An O atom (bonded to 1 In, 1 Ga and 1 Zn; 3.37 Å from the defect) at an O vacancy holding one H (charge -1; as H on metal; the missing O was bonded to 1 Ga and 2 Zn; nearest metals Ga at 1.6 Å, Zn at 2.4 Å, Zn at 2.8 Å, Zn at 3.3 Å and Ga at 3.3 Å) in amorphous InGaZnO₄ with a low mass density of 5.53 g cm⁻³ was studied in r2SCAN (remark: such values missed their lab check; a learned potential made the glass; metals trap two of the electrons, and in HSE06 such forms are almost never as stable as charge +1), where its C_Q (e²qQ/h) of ¹⁷O equals 5.47 MHz and its asymmetry ηQ of the quadrupole coupling tensor equals 0.26.